Simulation summary

formula & space group & system & functional & remark & result \\
\hline
ZnTe & F-43m & V substituting for Zn, 12.5% V & r²SCAN & - & total magnetic moment per cell 3 Bohr magnetons; largest atomic spin magnetic moment 2.657 Bohr magnetons \\
Ti$_{2}$TaMo$_{3}$ & - & (110) surface slab, roughly 9 angstroms thick & HISS & - & density of states N(E) averaged over approximately E$_{F}$ ± 0.2 eV 0.701 states/eV per atom \\
V$_{7}$Al & R$\bar{3}$m & $\mathrm{Zn_{Al}}$, 1 of 4 replaced & GGA-PBEsol & - & substitution energy 0.53 eV \\
AsBa4Br5 & Immm, #71 & (100)-oriented surface, 9.7 Å film & HSE & - & theoretical E$_{g}$ (direct) 1.692 eV \\
Ga6N5As & Cm & neutral O interstitial, 24-atom cell, from the pure elements & r²SCAN & - & E$_{f}$ -0.37 eV \\
PbTe$_{2}$ & Pnnm & - & SCAN & - & theoretical energy gap 0.49 eV \\
Zr$_{5}$Pb$_{3}$Sb & P6$_{3}$/mcm & neutral $\mathrm{Pb_{Zr}}$ (8-fold site), 36-site supercell & GGA-PBEsol & - & density of states N(E) averaged over approximately E$_{F}$ ± 0.4 eV 0.571 states/eV per atom \\
Pt$_{5}$Zn$_{2}$Al & Pbam & (100) facet, thickness t = 10.8 Å & r²SCAN & - & density of states N(E) averaged over approximately E$_{F}$ ± 0.2 eV 0.460 states/eV per atom \\
UCrC$_{2}$ & Pnma & - & HSE & - & density of states N(E) averaged over approximately E$_{F}$ ± 0.4 eV 0.469 states/eV per atom \\
Ta$_{3}$Nb$_{2}$V$_{2}$N$_{7}$ & P3m1 & $\mathrm{Bi_{Ta}}$ (site 3 of 3), 16.7% Bi-doped & WC & doubtful & total magnetic moment per cell 0.177 Bohr magnetons; largest atomic spin magnetic moment 0.023 Bohr magnetons \\
Hf$_{9}$Re$_{4}$O$_{3}$ & P6$_{3}$/mmc & neutral $\mathrm{Hf_{Re}}$ (next to 6 Hf and 6 Re), 32-atom supercell, elemental reference states & GGA-PBEsol & - & E$_{f}$ 0.33 eV \\
Sc$_{3}$RhGaAl$_{2}$Sn$_{2}$ & Amm2 & - & HSE & - & density of states N(E) averaged over approximately E$_{F}$ ± 0.4 eV 0.273 states/eV per atom \\
La$_{2}$PTe & R3m & (11$\bar{2}$0) facet, thickness t = 17.0 Å & r2SCAN+SOC & - & density of states N(E) averaged over approximately E$_{F}$ ± 0.2 eV 0.564 states/eV per atom \\
TiNbSi$_{4}$ & C2/m & $\mathrm{W_{Nb}}$, 16.7% W-doped & GGA-PBEsol & - & density of states N(E) averaged over approximately E$_{F}$ ± 0.4 eV 0.429 states/eV per atom \\
Ti$_{5}$Cu & Cmmm & $\mathrm{Pt_{Cu}}$, 1 of 6 replaced & GGA-PBEsol & - & density of states N(E) averaged over approximately E$_{F}$ ± 0.4 eV 1.465 states/eV per atom \\
ScTi$_{2}$InC & P4/mmm & neutral $\mathrm{V_{C}}$, 30-site supercell & GGA-PBEsol & - & density of states N(E) averaged over approximately E$_{F}$ ± 0.4 eV 0.832 states/eV per atom \\